r2SCAN meta-GGA predicts that ScMg5 (Cmmm) has an energy of formation of 0.0 eV per atom.
r2SCAN meta-GGA predicts that intermetallic Ni9Zn2Ga6Al (P6/mmm) has a density of 7.36 g/cm³, an energy above competing phases of 67 meV/atom, a cohesive energy of 3.96 eV/atom and a states at Fermi level of 0.38 per eV per atom.
the study of a defect in HSE06 (in r2SCAN+rVV10's lattice) predicts that a Sb dopant on a Te site (Sb_Te) in Be7H4Te5 (P1) has a defect's donor level by HSE06, below the conduction-band bottom of 2.81 eV, a defect's acceptor level by HSE06, above the valence-band top of 0.64 eV and a defect's deepest level by HSE06, from the nearer band edge of 0.64 eV.
r2SCAN meta-GGA predicts that the (100) surface of Zr3SbO8 (P1) has a surface energy of 0.9 J/m².
r2SCAN+rVV10 gives the (001) surface of PtTe8 (C2/m) a surface energy of 0.2 J/m².
r2SCAN+U, with faces that a learned potential relaxed and DFT didn't gives Cu7NiO8 (P4/mmm) (face: (0 0 1)) a formation energy of a 5 nm particle, from slabs that a learned potential relaxed and DFT didn't of -0.699 eV per atom.
r2SCAN meta-GGA gives Y3ScO6 (yttrium scandium oxide) (Ia-3) a hole self-trapping energy of 0.49 eV and a depth of the self-trapped hole's level of 1.47 eV.
RPBE predicts that the (102) surface of TiMoGa6 (I41/amd) has an adsorption energy of CO by RPBE of -1.96 eV.
HSE06 with spin-orbit coupling where it matters, over all directions predicts that Cd3In3As2PSe3 (Cm) (carriers: electrons) has a mean electron mass of 0.07 electron masses.
r2SCAN meta-GGA predicts that NaNb4C3As2 (R-3m) has a bulk modulus of 145 GPa.
r2SCAN meta-GGA predicts that the (10-12) surface of Sc2TaN3 (P63/mmc) has a surface energy of 2.6 J/m².
r2SCAN, against HSE06's band edges predicts that a Li dopant on a Mg site (Li_Mg) in RbMgAs (rubidium magnesium arsenide) (P4/nmm) has a defect's acceptor level, above the valence-band top of 0.40 eV and a defect's deepest level, from the nearer band edge of 0.40 eV.